Simulation summary

Q: What does r2SCAN on HSE06 geometries give for substitutional iron on the titanium site in rutile (TiO<sub>2</sub>) (charge 0, spin 2, about D2h symmetry)?
A: The sum of Fe atomic spin populations is 3.38 electrons, the sum of O atomic spin populations is 0.49 electrons and the sum of Ti atomic spin populations is 0.13 electrons.

Task: estimate the PBEsol on HSE06 geometries result for substitutional iron on the silicon site in sinoite (Si<sub>2</sub>N<sub>2</sub>O) (net charge -2, spin quantum number 2, approx. C1 local symmetry).
Answer: sum of Fe atomic spin populations 3.42 electrons, sum of N atomic spin populations 0.33 electrons, sum of O atomic spin populations 0.15 electrons and sum of Si atomic spin populations 0.10 electrons

Task: estimate the r2SCAN on HSE06 geometries result for interstitial Fe next to interstitial H in diamond cubic Si (Fd-3m) (charge 0, spin 3/2, about Cs symmetry).
Answer: sum of Fe atomic spin populations 2.56 electrons, sum of H atomic spin populations 0.02 electrons and sum of Si atomic spin populations 0.41 electrons

Q: What does r2SCAN on HSE06 geometries give for interstitial iron in Ga1 N1 (+3 charge state, S = 5/2, near-C3v symmetry)?
A: The sum of Fe atomic spin populations is 3.66 electrons, the sum of Ga atomic spin populations is 0.06 electrons and the sum of N atomic spin populations is 1.27 electrons.

Task: estimate the PBEsol on HSE06 geometries result for Fe on Sn's site in rutile SnO2 (P42/mnm) (charge 0, spin 2, about D2h symmetry).
Answer: sum of Fe atomic spin populations 3.27 electrons, sum of O atomic spin populations 0.67 electrons and sum of Sn atomic spin populations 0.06 electrons

Task: estimate the HSE06 result for interstitial iron in zinc-blende Si<sub>0.5</sub>Ge<sub>0.5</sub> (ordered alloy, paramagnetic S = 3/2 centre, net charge +1, ~C3v).
Answer: sum of Fe atomic spin populations 2.81 electrons, sum of Ge atomic spin populations 0.03 electrons and sum of Si atomic spin populations 0.16 electrons

Q: What does r2SCAN on HSE06 geometries give for interstitial Fe in beta-Si3N4 (P63/m) (charge +2, spin 2, about Ci symmetry)?
A: The sum of Fe atomic spin populations is 3.65 electrons, the sum of N atomic spin populations is 0.35 electrons and the sum of Si atomic spin populations is 0.01 electrons.